Computed values

When wurtzite CdSe (P63mc) (+2% biaxial strain in the (10-10) plane, other dimensions held) is calculated with PBEsol, the strain energy Es is 7.293 meV/atom and the mean in-plane stress (negative in compression) is 2.119 GPa.